{"compound": "MoTaW6", "space_group": "P4/mmm, tetragonal", "method": "DFT (r2SCAN)", "phonon contribution to the basal-plane electrical resistivity at 300 K [μΩ·cm]": 5.596, "c-axis ρe-ph at 300 K [μΩ·cm]": 5.772, "electron-phonon coupling constant λ": 0.190, "average distance an electron travels between collisions at 300 K [nm]": 22.96}